According to MACE-MPA-0 (machine-learned potential), Ti3RuAg4 [No. 123] has an elastic constant C44 of 41.57 GPa and a Poisson's ratio (Voigt–Reuss–Hill average) of 0.394.
According to GGA-PBEsol, MgZn2As2 [No. 164] has an elastic constant C44 of 24.03 GPa, a Poisson's ratio (Voigt–Reuss–Hill average) of 0.291, an aggregate compressional wave velocity V_P of 4.554 km s⁻¹, a polycrystalline shear wave velocity of 2.473 km s⁻¹ and a Debye temperature from elastic constants of 309.3 K.